Computed values

Q: What does PET-MAD-S 1.6 (machine-learned potential) give for ordered CdS₀.₂₅Se₀.₂₅Te₀.₅ in R3m (+1% biaxial strain in the (0001) plane, other dimensions held)?
A: The E_strain is 1.853 meV per atom and the avg. in-plane stress (+ = tension) is 0.946 GPa.

Q: What does DFT-PBEsol give for ordered ZnSe₀.₅Te₀.₅ in P4̄m2 (+1.5% uniaxial strain along [001], other dimensions held)?
A: The E_strain is 0.756 meV per atom and the axial stress under uniaxial loading (tensile positive) is 1.163 GPa.

Task: estimate the Stillinger-Weber (force field) result for 4H-zinc sulfide (+2.4% uniaxial strain along [11-20]).
Answer: E_strain 2.126 meV per atom and axial stress under uniaxial loading (tensile positive) 1.561 GPa

Q: What does DFT-PBEsol give for ordered GeS₀.₂Se₀.₂Te₀.₆ in Cm (-1% biaxial strain in the (001) plane)?
A: The E_strain is 1.165 meV per atom and the avg. in-plane stress (+ = tension) is -0.799 GPa.

Task: estimate the DFT (r2SCAN) result for RbBa₂TaO₅ in Immm (+1.6% biaxial strain in the (010) plane).
Answer: E_strain 5.697 meV per atom and avg. in-plane stress (+ = tension) 3.141 GPa

Q: What does DFT (LDA) give for wurtzite ZnTe in P63mc (+1.5% uniaxial strain along [11-20], other dimensions held)?
A: The E_strain is 1.585 meV per atom and the axial stress under uniaxial loading (tensile positive) is 1.354 GPa.

Q: What does r2SCAN+D3(BJ) give for In₄Al₂AsSb₅ in P3m1 (+1% biaxial strain in the (0001) plane)?
A: The E_strain is 2.059 meV per atom and the avg. in-plane stress (+ = tension) is 1.026 GPa.

Q: What does DFT-PBEsol give for BaYCuS₃ in Cmcm (+2.25% shear strain between [001] and [010])?
A: The E_strain is 0.393 meV per atom and the tangential stress is 0.262 GPa.

Q: What does DFT (r2SCAN) give for Cu₂SiS₃ in Cmc2₁ (+2% uniaxial strain along [100], other dimensions held)?
A: The E_strain is 3.012 meV per atom and the axial stress under uniaxial loading (tensile positive) is 2.735 GPa.

Q: What does DFT (LDA) give for ordered Mg₀.₂₅Zn₀.₇₅S₀.₅Se₀.₅ in R3m (+0.5% uniaxial strain along [0001])?
A: The E_strain is 0.175 meV per atom and the axial stress under uniaxial loading (tensile positive) is 0.543 GPa.

Task: estimate the DFT (LDA) result for CaCu2SiS4 in I-42m (-0.8% uniaxial strain along [100]).
Answer: E_strain 0.144 meV per atom and axial stress under uniaxial loading (tensile positive) -0.311 GPa

Task: estimate the PET-OMat-S+D3(BJ) (machine-learned potential) result for ordered Hf₀.₅Zr₀.₅O₂ in Pc (-0.5% biaxial strain in the (001) plane).
Answer: E_strain 0.699 meV per atom and avg. in-plane stress (+ = tension) -2.026 GPa

Q: What does DFT (r2SCAN) give for Mg2ZnO3 in Immm (+3.6% shear strain between [010] and [100])?
A: The E_strain is 5.153 meV per atom and the tangential stress is 4.866 GPa.

Task: estimate the DFT-PBEsol result for ordered Mg₀.₅Hg₀.₅S₀.₇₅Se₀.₂₅ in R3m (-3% biaxial strain in the (11-20) plane).
Answer: E_strain 10.70 meV per atom and avg. in-plane stress (+ = tension) -2.268 GPa

Q: What does CHGNet 0.3.0 (machine-learned potential) give for boron nitride in F4̄3m (+2.4% uniaxial strain along [111])?
A: The E_strain is 6.069 meV per atom and the axial stress under uniaxial loading (tensile positive) is 14.40 GPa.

Q: What does PET-OMAD-S (machine-learned potential) give for ordered AlP₀.₈As₀.₂ in I4̄m2 (-2.4% uniaxial strain along [100])?
A: The E_strain is 4.424 meV per atom and the axial stress under uniaxial loading (tensile positive) is -2.793 GPa.